At the optB88-vdW//rev-vdW-DF2 level, AlH3Cl(ads) → AlH3(ads) + Cl(ads) on Al-terminated θ-phase CuAl2(001) (remark: this method puts whole depositions too far uphill) shows a ΔEr (each adsorbed species calculated separately) of 0.07 eV.
According to optB88-vdW//r2SCAN+rVV10, the reaction [C8H17S]* + MoCl5 → Cl* + [C8H17S]MoCl4* at a full inhibitor layer of 1-octanethiol (bound by OctSH → C8H17S* + ½ H2; 5.9 per nm²), less one molecule per cell, on clean Mo(110) (A = 1.54 nm² per cell) (remark: not checked against measurements; the reference layer relaxed to a lower form) has an energy change of reaction from isolated reactants to adsorbed products of -3.50 eV and a reaction energy from the separated reactants to the separated products of 1.24 eV.
According to optB88-vdW//r2SCAN+rVV10, the reaction Hf(NMe2)4 → HfC8H24N4(H)* (in which the surface's O-H bond parts, with what it took from the surface in brackets; Hf(NMe2)4 = tetrakis(dimethylamido)hafnium) at a full inhibitor layer of ethanol (bound by EtOH + OH* → C2H5O* + H2O; 5.9 per nm²) on amorphous HfO2 with 6.7 OH per nm² (1.19 nm² cell) (remark: not checked against measurements; a product has no bond to the surface, and might desorb; one patch of a glass that a learned potential made) has an energy change of reaction from isolated reactants to adsorbed products of 0.66 eV.
According to RPBE//rev-vdW-DF2, the CH3OH + O → CH3O + OH reaction with all species adsorbed on W(110) (remark: not checked against measurements) has a ΔEr (each adsorbed species calculated separately) of 0.08 eV.
According to r2SCAN on r2SCAN+rVV10 geometries, the reaction Ge-O + HF → Ge-F + H-O of one molecule with one Ge-O bond in GeO2 glass (at one 1.76 Å bond picked as typical, with the attacked Ge bonded to O at 1.74, O at 1.76, O at 1.76 and O at 1.77 Å, and the leaving O to 2 Ge at an angle of 126° to the bond) (remark: the same calculation in r2SCAN+rVV10 missed its lab check on reaction energies; a learned potential made the glass; the attacked bond doesn't fully break) has an energy of reaction from the separated gas molecule and glass, negative when energetically favored of 0.07 eV.
At the optB88-vdW//r2SCAN+rVV10 level, the reaction O-H* + Ru(EtCp)2 → O-Ru(EtCp)* + EtCpH (Ru(EtCp)2 = bis(ethylcyclopentadienyl)ruthenium) at a full inhibitor layer of benzotriazole (bound by benzotriazole + OH* → C6H4N3* + H2O; 2.1 per nm²) on amorphous SiO2 surface with an OH density of 4.1 nm⁻² (A = 1.45 nm² per cell) (remark: not checked against measurements; one patch of a glass that a learned potential made; the separated products may be too high; the slab has a lower form) shows a reaction energy from the separated reactants to the separated products of 1.38 eV.
According to r2SCAN+rVV10//rev-vdW-DF2, CCC* dissociation into C2* and C* on the Al/Ni-terminated NiAl(110) surface (remark: not checked against measurements) has a ΔEr (each adsorbed species calculated separately) of -0.51 eV.
At the PBE0-D3(BJ) on r2SCAN+rVV10 geometries level, the reaction Ti-O + H2O → Ti-OH + H-O of one molecule with one Ti-O bond in TiO2 glass (single typical site: bond length 2.02 Å, Ti under attack with 6 O neighbors, departing O with 3 Ti neighbors and angles to the bond of 101° and 138°) (remark: the same calculation in r2SCAN+rVV10 missed its lab check on reaction energies; a learned potential made the glass; other bonds change too; the search is unsure in glasses with a metal; the attacked bond doesn't fully break) shows an energy of reaction from the separated gas molecule and glass, negative when energetically favored of 0.98 eV.